Calculated properties

When an atomic N adsorbate on dimer-reconstructed Si(100)-(2×1) carrying one Cl per dimer atom (adsorbate surface density 0.85 × 10¹⁸ m⁻²) is calculated with rev-vdW-DF2//r²SCAN+rVV10 (remark: not checked against measurements; the gap nearly closes, so it's sensitive to the cell and method; a bond of the surface opens), the adsorption energy, negative when adsorption is favourable is -5.02 eV and the adsorption energy relative to ½ N$_{2}$ is 0.14 eV. When MoF$_{6}$ on β-Si$_{3}$N$_{4}$(0001) with surface coverages of 6.0 NH$_{2}$/nm² and 6.0 NH/nm² (adsorbed as the whole molecule, 0.67 per square nanometre) is calculated with HSE06-D3//r²SCAN+rVV10 (remark: not checked against measurements; the gap nearly closes, so it's sensitive to the cell and method; at best metastable, as a reacted form is lower in r2SCAN+rVV10), the adsorption energy, negative when adsorption is favourable is -1.04 eV. When aniline adsorbed on Ru(0001), with a full layer of H in fcc hollows (adsorbed as the whole molecule, 0.99 per square nanometre) is calculated with vdW-DF2 (remark: not checked against measurements), the adsorption energy, negative when adsorption is favourable is -0.60 eV. When HfCl$_{4}$ adsorbed on α-cristobalite SiO$_{2}$(101) with 4.9 × 10¹⁴ single silanols per cm² (adsorbed as the whole molecule, 0.61 per square nanometre) is calculated with ωB97M-V//r²SCAN+rVV10 (remark: the same calculation in r2SCAN+rVV10 missed its lab check), the adsorption energy, negative when adsorption is favourable is -1.26 eV. When GaBr$_{3}$/hydroxylated α-Al$_{2}$O$_{3}$(0001), bridging OH density 15.3 nm⁻² (adsorbed as the whole molecule, 0.73 per square nanometre) is calculated with r²SCAN+rVV10 (remark: not checked against measurements; counts from the monomer, though the vapour can be largely dimers), the adsorption energy, negative when adsorption is favourable is -1.99 eV. We ran RPBE-D3//r²SCAN+rVV10 on atomic Br adsorbed on hydroxylated monoclinic HfO2(-111), with 2.3 terminal OH and 2.3 bridging OH per nm² (coverage 0.76 per nm²) (remark: not checked against measurements) and found that its adsorption energy, negative when adsorption is favourable is -0.84 eV and its adsorption energy relative to ½ Br$_{2}$ is 0.28 eV.